Computed values

CaC₂O₂N₂ (space group #161) was studied in diffusion Monte Carlo on cohesion (with LDA's fixed nodes, against r2SCAN), where its diffusion Monte Carlo correction to the cohesive energy equals -0.05 eV atom⁻¹.
Within diffusion Monte Carlo on cohesion (with LDA's fixed nodes, against r2SCAN), calcium ferrite-type CaAl₂O₄ (space group #62) is found to have a diffusion Monte Carlo correction to the cohesive energy of 0.00 eV atom⁻¹.
Within diffusion Monte Carlo on cohesion (with LDA's fixed nodes, against r2SCAN+rVV10), LiCaAs (space group #62) is found to have a diffusion Monte Carlo correction to the cohesive energy of -0.19 eV atom⁻¹.
chalcopyrite CdSiAs₂ (space group #122) was studied in diffusion Monte Carlo on cohesion (with LDA's fixed nodes, against r2SCAN), where its diffusion Monte Carlo correction to the cohesive energy equals -0.03 eV atom⁻¹.
H₅IO₆ (space group #14) was studied in diffusion Monte Carlo on cohesion (with LDA's fixed nodes, against r2SCAN+rVV10), where its diffusion Monte Carlo correction to the cohesive energy equals -0.18 eV atom⁻¹.
Within diffusion Monte Carlo on cohesion (with LDA's fixed nodes, against r2SCAN), AsPO₅ (space group #19) is found to have a diffusion Monte Carlo correction to the cohesive energy of 0.02 eV atom⁻¹.
Within diffusion Monte Carlo on cohesion (with LDA's fixed nodes, against r2SCAN), BaB2O4 (space group R3c) is found to have a diffusion Monte Carlo correction to the cohesive energy of -0.07 eV atom⁻¹.
zincblende BeSe was studied in diffusion Monte Carlo on cohesion (with LDA's fixed nodes, against r2SCAN), where its diffusion Monte Carlo correction to the cohesive energy equals -0.16 eV atom⁻¹.
Within diffusion Monte Carlo on cohesion (with LDA's fixed nodes, against r2SCAN), SbB₃O₆ (space group #5) is found to have a diffusion Monte Carlo correction to the cohesive energy of -0.02 eV atom⁻¹.
Within diffusion Monte Carlo on cohesion (with LDA's fixed nodes, against r2SCAN+rVV10), SrCaCl2F2 (space group P4/nmm) is found to have a diffusion Monte Carlo correction to the cohesive energy of -0.19 eV atom⁻¹.
Within diffusion Monte Carlo on cohesion (with LDA's fixed nodes, against r2SCAN), ordered MgTe₀.₇₅Se₀.₂₅ (space group #221) is found to have a diffusion Monte Carlo correction to the cohesive energy of 0.02 eV atom⁻¹.
Within diffusion Monte Carlo on cohesion (with LDA's fixed nodes, against r2SCAN), LiPH₂Se₂ (space group #12) is found to have a diffusion Monte Carlo correction to the cohesive energy of 0.02 eV atom⁻¹.
K2S2 (space group P-62m) was studied in diffusion Monte Carlo on cohesion (with LDA's fixed nodes, against r2SCAN+rVV10), where its diffusion Monte Carlo correction to the cohesive energy equals -0.12 eV atom⁻¹.
Within diffusion Monte Carlo on cohesion (with LDA's fixed nodes, against r2SCAN), KBaPS₄ (space group #62) is found to have a diffusion Monte Carlo correction to the cohesive energy of -0.03 eV atom⁻¹.
Within diffusion Monte Carlo on cohesion (with LDA's fixed nodes, against r2SCAN), Ca₄ZrN₄ (space group #2) is found to have a diffusion Monte Carlo correction to the cohesive energy of -0.13 eV atom⁻¹.
Within diffusion Monte Carlo on cohesion (with LDA's fixed nodes, against r2SCAN), SrZrF₆ (space group #67) is found to have a diffusion Monte Carlo correction to the cohesive energy of 0.03 eV atom⁻¹.
MgSb₂Se₄ (space group #36) was studied in diffusion Monte Carlo on cohesion (with LDA's fixed nodes, against r2SCAN+rVV10), where its diffusion Monte Carlo correction to the cohesive energy equals -0.20 eV atom⁻¹.
BaSr2(PO4)2 (space group R-3m) was studied in diffusion Monte Carlo on cohesion (with LDA's fixed nodes, against r2SCAN), where its diffusion Monte Carlo correction to the cohesive energy equals -0.03 eV atom⁻¹.
Within diffusion Monte Carlo on cohesion (with LDA's fixed nodes, against r2SCAN+rVV10), CaSbS2Br (space group C2/m) is found to have a diffusion Monte Carlo correction to the cohesive energy of -0.17 eV atom⁻¹.
Within diffusion Monte Carlo on cohesion (with LDA's fixed nodes, against r2SCAN+rVV10), rock-salt BaO (space group Fm-3m) is found to have a diffusion Monte Carlo correction to the cohesive energy of -0.29 eV atom⁻¹.
β-Sr₂SiO₄ (space group #14) was studied in diffusion Monte Carlo on cohesion (with LDA's fixed nodes, against r2SCAN), where its diffusion Monte Carlo correction to the cohesive energy equals -0.05 eV atom⁻¹.